First-principles data

formula & space group & system & method & theoretical band gap [eV] & expt. \\
\hline
Cu2SiS3 & Imm2 & -1.5% biaxial strain in the (010) plane & PBEsol+D3 & 0.28 & unstrained Cu2SiS3 (phase not stated): band gap 2.56 eV \\
ordered YSb$_{0.2}$P$_{0.8}$ & Immm & +2.25% [010]/[001] shear strain & DFT (PBEsol) & 0.00 & - \\
Mo$_3$Bi & Pm$\bar{3}$n & - & WC & 0.00 & - \\
Ag$_2$CdSnTe$_4$ & I$\bar{4}$2m & - & r2SCAN meta-GGA & 0.15 & - \\